Simulation summary

When the band of the rock of CH3 bonded to Si (the highest in wavenumber of 3 such; one mode per cell) at the reacting site after the step SiMe3* → SiMe2* + Me* (earlier: SiMe3(NMe2) dissociates at its bond to NMe2) on uncovered (111) face of iridium (supercell cross-section 1.0 nm²) is calculated with r2SCAN+rVV10 (remark: not checked against measurements; the product may have lower forms), the infrared band strength per cell for out-of-plane polarisation is 26 km/mol.